Computed values

crystal; symmetry; case; theory; energy relative to the unstrained structure [meV per atom]; uniaxial stress (+ tensile, − compressive) [GPa]
trigonal ordered Sn0.25Ge0.625Si0.125; P3m1; -3% uniaxial strain along [0001]; HISS; 11.65; -5.275
tetragonal BeCN2; I-4m2; +2% uniaxial strain along [001]; DFT (PBEsol); 4.466; 8.153